Compound, Symmetry, System, Theory, Remark, Result
bare Cu(111), -, "ordered monolayer of the thiol C12H10S (R-SH → RS* + ½ H2, R = biphenyl-4-yl), 5.21 molecules per nm², 2 per cell", optB88-vdW on rev-vdW-DF2 geometries, not checked against measurements; without the metal adatoms that real thiolates bind, energy of reaction per attached molecule starting from the unfunctionalised substrate and the gas (negative if downhill) -1.49 eV
Si, Fd-3m, "coherent twin boundary with (111) as the twin plane, under 2% tensile biaxial strain in the plane, repeated every 34 Å", TASK on r2SCAN geometries, not checked against measurements; a shift away from the gap comes only from the repetition, theoretical BGN -0.027 eV; valence band maximum relative to that of the perfect crystal -0.006 eV; ΔEc relative to the perfect crystal (positive = higher in energy) 0.021 eV
amorphous SiO₂ with 4.1 OH per 100 Å² of surface, -, "reaction O-[C6H15Si]* + Hf(NMe2)4 → O-Hf(NMe2)3* + [C6H15Si]NMe2 (Hf(NMe2)4 = tetrakis(dimethylamido)hafnium) at a full inhibitor layer of butyl(dimethylamino)dimethylsilane (bound by SiMe2(nBu)(NMe2) + H* → SiC6H15* + C2H7N; 2.1 per nm²), less one molecule per cell,, 1.45 nm² cell", HSE06-D3(BJ)//r2SCAN+rVV10, not checked against measurements; one patch of a glass that a learned potential made; the slab has a lower form, "E(adsorbed products) − E(separated reactants) -0.57 eV; ΔE, separated reactants → separated products -0.11 eV"
wurtzite-phase AlN(0001) layer between two palladium (110) contacts held at the same potential, -, "8 cation planes thick, fcc Pd strained to fit the film, abrupt single-domain model", r2SCAN+rVV10, not checked against measurements, mid-film out-of-plane polarization as a fraction of the bulk value 98 %
wurtzite GaN, -, "Fe at an interstitial site (Feᵢ), charge +3, spin 5/2, about C3v symmetry, nucleus: Ga with 4 N at 1.88 to 2.06 Å and 1 Fe at 2.54 Å, 2.54 Å from the atom with the most spin, mean of 3 alike", PBEsol on HSE06 geometries, -, atomic spin population (Voronoi partitioning) 0.006 electrons
rock-salt GaN doped with 50 at.% Er (cation basis), -, "stress-free, one quasi-random Ga24Er24N48 cell", DFT-r2SCAN, not checked against measurements, unit-cell edge length a 4.675 angstrom
bare (100) face of TiN, -, "bis(ethylcyclopentadienyl)ruthenium adsorbed on a full inhibitor layer of CF3COOH (bound by CF3COOH → C2O2F3* + ½ H2; 5.6 per nm²), 1.78 nm² cell, gas at 10 Pa", transition-state theory on r2SCAN+rVV10, not checked against measurements; with estimated vibrations, "log₁₀ of the equilibrium fractional surface coverage of the undissociated molecule at 250 °C, reactions excluded -8.1"
bare Ir(111) slab, -, "N atom (in C3H9AlN; bonded to 3 C and Al) of reacted AlH3(NMe3) (split into C3H9AlN (on Ir) and 3 × H (on Ir)), coverage 0.98 per nm²", r2SCAN+rVV10, other products may be lower, N-C bond distance 1.49 angstrom; N-Al bond distance 1.96 angstrom; vertical distance above the highest heavy atom of the adsorbate-free surface 3.8 angstrom
gaseous Me2SO2⁺, -, "doublet, cation of: dimethyl sulfone", ωB97X-D3(BJ), -, minimum O atomic spin population (Hirshfeld) -0.01; highest oxygen atomic spin population (Hirshfeld) 0.80
"aqueous conversion of [Co(C5H5N)(H2O)5]²⁺ (octahedral, quartet, ligand bound by 1 ring N) to [Co(C5H5N)(H2O)4]²⁺ (trigonal bipyramidal, quartet, ligand bound by 1 ring N)", -, "balanced by liquid water; ligand, in any protonation state: pyridine", r2SCAN-D4/SMD//B3LYP-D4 with no outer waters, not checked against measurements, change in standard Gibbs free energy at 25 °C 20.3 kJ/mol
bare Rh(111) slab, -, "F atom (in F5Mo; bonded to Mo) of the adsorbed product of the step MoF6 → MoF5* + F*, coverage 1.01 per nm²", PBEsol ΔSCF on r2SCAN+rVV10 geometries, not checked against measurements; the product may have lower forms, F 1s binding energy shift relative to F bonded to Mo in gas-phase MoF₆ (work function of the adsorbate-free surface added) -3.84 eV
phosphosilicate glass with one P to eight Si (modelled as Si32P4O74), -, "one He atom, at one cell's lowest site, centred 3.04 Å from the nearest atom of the undisturbed glass, closest contact He to O 3.08 Å", r2SCAN on r2SCAN+rVV10 geometries, not checked against measurements; the glass is a bond-switching model, "solution energy (relative to the free gas, negative if bound) -0.01 eV"
hydroxylated (-111) surface of monoclinic HfO₂ with 2.3 terminal and 2.3 bridging OH groups per nm², -, "surface O atom (bonded to H and Hf, and to Al of the adsorbate; donating an H bond to O; level with the adsorbate-free surface's top heavy atom) beside intact adsorbed AlMe2Cl, coverage 0.76 per nm²", HSE06 ΔSCF on r2SCAN+rVV10 geometries, "its lab check passed, but had no case like this", binding energy Eb of the oxygen 1s level with respect to the vacuum level of the surface without adsorbates (calibrated to one measured line) 536.79 eV; O 1s relative binding energy (substrate line set to zero) 1.60 eV
gas-phase reaction Ta(OEt)5 + NH3 → Ta(NH2)(OEt)4 + EtOH, -, -, transition-state theory on ωB97M(2)//PBE0-D3(BJ), not checked against measurements; the saddle lies below the separated products; the barrier from the reactants' complex may be much higher, log10 of the pseudo-first-order rate constant in s⁻¹ at 100 Pa of co-reactant and 200 °C 0.1; log10 of the pseudo-first-order rate constant in s⁻¹ at 100 Pa of co-reactant and 300 °C 0.4; log10 of the pseudo-first-order rate constant in s⁻¹ at 100 Pa of co-reactant and 400 °C 0.7
non-crystalline In–Ga–Zn oxide with [In]:[Ga]:[Zn] = 5:1:6, -, "O atom (neighbours Zn at 1.92 Å (which has 4 O), Zn at 1.99 Å (4 O), Zn at 2.13 Å (5 O), In at 2.18 Å (6 O)), defect-free, quenched sample 2, 1 eV broadening, energy scale calibrated to ZnO's measured peak", LAK with a full core hole on r2SCAN geometries, such values missed their lab check; a learned potential made the glass, "oxygen K-edge XAS onset (0.25 Mb cross-section threshold) 531.76 eV; E_centroid (O K-edge XAS, 528–548 eV) 538.52 eV; photon energy of the 1st of 3 absorption maxima at the oxygen K edge 533.9 eV; energy of the 2nd of 3 maxima in the oxygen K-edge X-ray absorption spectrum 537.4 eV; O K-edge XANES peak position (peak 3 of 3) 540.3 eV"
bond cleavage in SiBr₂CH₃* to yield CH₃* and SiBr₂* on the Si-terminated TiSi(210) slab (bulk cell with b < c < a), -, -, RPBE//rev-vdW-DF2, not checked against measurements, "surface reaction energy ΔE, each adsorbate in its own cell 0.86 eV"